Simulation summary

According to r²SCAN+rVV10, HgCd3Te4 [P-43m] has a mean phonon frequency ⟨ω⟩ for Hg atoms of 59 1/cm, a mean phonon frequency ⟨ω⟩ for Cd atoms of 95 1/cm and a mean phonon frequency ⟨ω⟩ for Te atoms of 108 1/cm.
At the DFT-r2SCAN level, Mg(HSeO3)2 [P21/c] shows a mean phonon frequency ⟨ω⟩ for Mg atoms of 314 1/cm, a mean phonon frequency ⟨ω⟩ for H atoms of 1596 1/cm, a mean phonon frequency ⟨ω⟩ for Se atoms of 247 1/cm and a mean phonon frequency ⟨ω⟩ for O atoms of 439 1/cm.
At the r²SCAN+U level, Cr(PO4)F [C2/c] shows a first moment of the normalized phonon density of states of 470 1/cm, a Debye temperature from the mean lattice vibrational frequency of 902 K, a widest phononic band gap of 195 1/cm, a zero-point energy (ZPE) of 87.5 meV per atom and a constant-volume specific heat (Cv, 298 K) of 0.701 J/g·K.
At the r²SCAN+U level, FeScTeO6 [P42nm] shows a mean phonon frequency ⟨ω⟩ for Fe atoms of 239 1/cm, a mean phonon frequency ⟨ω⟩ for Sc atoms of 284 1/cm, a mean phonon frequency ⟨ω⟩ for Te atoms of 256 1/cm and a mean phonon frequency ⟨ω⟩ for O atoms of 459 1/cm.
According to DFT-r2SCAN, DyCoIn5 [P4/mmm] has a mean phonon frequency ⟨ω⟩ for Dy atoms of 104 1/cm, a mean phonon frequency ⟨ω⟩ for Co atoms of 169 1/cm and a mean phonon frequency ⟨ω⟩ for In atoms of 109 1/cm.
At the r²SCAN+U+rVV10 level, AuTiF6 [P-1] shows a mean phonon frequency ⟨ω⟩ for Au atoms of 103 1/cm, a mean phonon frequency ⟨ω⟩ for Ti atoms of 345 1/cm and a mean phonon frequency ⟨ω⟩ for F atoms of 290 1/cm.
According to DFT-r2SCAN, MgHgSi2P4 [I-4] has a mean phonon frequency ⟨ω⟩ for Mg atoms of 250 1/cm, a mean phonon frequency ⟨ω⟩ for Hg atoms of 63 1/cm, a mean phonon frequency ⟨ω⟩ for Si atoms of 350 1/cm and a mean phonon frequency ⟨ω⟩ for P atoms of 299 1/cm.
At the DFT-r2SCAN level, Li3RhH4 [Cmcm] shows a mean phonon frequency ⟨ω⟩ for Li atoms of 315 1/cm, a mean phonon frequency ⟨ω⟩ for Rh atoms of 142 1/cm and a mean phonon frequency ⟨ω⟩ for H atoms of 1086 1/cm.
According to r²SCAN+U, Ag2MnF6 [P-3] has a mean phonon frequency ⟨ω⟩ for Ag atoms of 80 1/cm, a mean phonon frequency ⟨ω⟩ for Mn atoms of 371 1/cm and a mean phonon frequency ⟨ω⟩ for F atoms of 291 1/cm.
According to DFT-r2SCAN, Ag2BiO3 [Pnn2] has a mean phonon frequency ⟨ω⟩ for Ag atoms of 89 1/cm, a mean phonon frequency ⟨ω⟩ for Bi atoms of 121 1/cm and a mean phonon frequency ⟨ω⟩ for O atoms of 350 1/cm.
According to DFT-r2SCAN, RbCd(NO2)3 [R3] has a mean phonon frequency ⟨ω⟩ for Rb atoms of 67 1/cm, a mean phonon frequency ⟨ω⟩ for Cd atoms of 114 1/cm, a mean phonon frequency ⟨ω⟩ for N atoms of 713 1/cm and a mean phonon frequency ⟨ω⟩ for O atoms of 426 1/cm.
At the DFT-r2SCAN level, Lu3CuO6 [P-1] shows a mean phonon frequency ⟨ω⟩ for Lu atoms of 135 1/cm, a mean phonon frequency ⟨ω⟩ for Cu atoms of 278 1/cm and a mean phonon frequency ⟨ω⟩ for O atoms of 436 1/cm.
According to DFT-r2SCAN, LuPt2Si2 [P4/nmm] has a mean phonon frequency ⟨ω⟩ for Lu atoms of 84 1/cm, a mean phonon frequency ⟨ω⟩ for Pt atoms of 107 1/cm and a mean phonon frequency ⟨ω⟩ for Si atoms of 315 1/cm.
According to DFT-r2SCAN, Ba4Cu2Sc2O9 [Fmmm] has a mean phonon frequency ⟨ω⟩ for Ba atoms of 102 1/cm, a mean phonon frequency ⟨ω⟩ for Cu atoms of 209 1/cm, a mean phonon frequency ⟨ω⟩ for Sc atoms of 284 1/cm and a mean phonon frequency ⟨ω⟩ for O atoms of 349 1/cm.
At the r²SCAN+U level, ZnFe(CO3)2 [P-1] shows a mean phonon frequency ⟨ω⟩ for Zn atoms of 164 1/cm, a mean phonon frequency ⟨ω⟩ for Fe atoms of 199 1/cm, a mean phonon frequency ⟨ω⟩ for C atoms of 1014 1/cm and a mean phonon frequency ⟨ω⟩ for O atoms of 534 1/cm.
According to DFT-r2SCAN, Ru2O5 [C2/m] has a mean phonon frequency ⟨ω⟩ for Ru atoms of 256 1/cm and a mean phonon frequency ⟨ω⟩ for O atoms of 456 1/cm.
At the r²SCAN+U level, Sr3Mn2O6 [R-3c] shows a mean phonon frequency ⟨ω⟩ for Sr atoms of 152 1/cm, a mean phonon frequency ⟨ω⟩ for Mn atoms of 265 1/cm and a mean phonon frequency ⟨ω⟩ for O atoms of 388 1/cm.
At the DFT-r2SCAN level, ErPdSb [F-43m] shows a first moment of the normalized phonon density of states of 121 1/cm, a Debye temperature from the mean lattice vibrational frequency of 232 K, a widest phononic band gap of 8 1/cm, a zero-point energy (ZPE) of 22.5 meV per atom and a constant-volume specific heat (Cv, 298 K) of 0.184 J/g·K.
According to r²SCAN+rVV10, ordered SrTe0.8Se0.2 [I4/mmm] has a mean phonon frequency ⟨ω⟩ for Sr atoms of 108 1/cm, a mean phonon frequency ⟨ω⟩ for Te atoms of 93 1/cm and a mean phonon frequency ⟨ω⟩ for Se atoms of 102 1/cm.
According to DFT-r2SCAN, α-lithium aluminum hexafluoride has a mean phonon frequency ⟨ω⟩ for Li atoms of 369 1/cm, a mean phonon frequency ⟨ω⟩ for Al atoms of 463 1/cm and a mean phonon frequency ⟨ω⟩ for F atoms of 321 1/cm.
According to r²SCAN+rVV10, antifluorite disodium telluride has a mean phonon frequency ⟨ω⟩ for Na atoms of 146 1/cm and a mean phonon frequency ⟨ω⟩ for Te atoms of 79 1/cm.
At the DFT-r2SCAN level, VRhAs [Pnma] shows a first moment of the normalized phonon density of states of 192 1/cm, a Debye temperature from the mean lattice vibrational frequency of 368 K, a widest phononic band gap of 0 1/cm, a zero-point energy (ZPE) of 35.7 meV per atom and a constant-volume specific heat (Cv, 298 K) of 0.303 J/g·K.
According to DFT-r2SCAN, LaPtAlO6 [P312] has a first moment of the normalized phonon density of states of 364 1/cm, a Debye temperature from the mean lattice vibrational frequency of 697 K, a widest phononic band gap of 52 1/cm, a zero-point energy (ZPE) of 67.6 meV per atom and a constant-volume specific heat (Cv, 298 K) of 0.371 J/g·K.
At the r²SCAN+U level, BiMnO3 [Pnma] shows a mean phonon frequency ⟨ω⟩ for Bi atoms of 92 1/cm, a mean phonon frequency ⟨ω⟩ for Mn atoms of 269 1/cm and a mean phonon frequency ⟨ω⟩ for O atoms of 352 1/cm.